[DFT (r2SCAN)] ScLaSe3 (Cmcm, No. 63): net spin moment = 0.0 μB per atom